Calculated properties

## AlPtY$_{2}$ (P4/mmm, tetragonal), (110)-oriented surface, film thickness 7.5 Å
PBEsol results
γ$_{surf}$: 1.29 J/m^2